Calculated properties

- beta-silicon nitride, cadmium substitutional on silicon, in the q = -2 charge state: PBEsol (remark: its small supercell probably lowers the symmetry) on-site force constant of Cd along the softest direction 13.8 eV/Å², on-site force constant of Cd along the intermediate principal axis 16.8 eV/Å², on-site IFC of Cd (stiffest axis) 21.0 eV/Å²
- zinc-blende InAs (F-43m), Cd on In's site, charge -1: r2SCAN (remark: the host's gap nearly or wholly closes in this functional) direction-independent on-site spring constant k of cadmium 5.8 eV/Å²